First-principles data

HSE06 run on monoclinic Li2CdGeS3Se in Cm finished: atomic volume = 22 Å³/atom
PBEsol run on CuHfP2 in P4/nmm finished: phonon-induced electrical resistivity parallel to the basal plane at 300 K = 16.73 micro-ohm cm, phonon-limited electrical resistivity ρ_c at 300 K = 63.36 micro-ohm cm, total EPC strength λ = 0.470, electronic MFP λ_e (T = 300 K) = 6.703 nm
WC run on Ba2ZnF6 in P-3m1, +1.5% uniaxial strain along [0001] finished: calculated E_g = 5.7 eV
PBEsol run on orthorhombic Pt2B in Pnnm finished: formation enthalpy = -0.3 eV/atom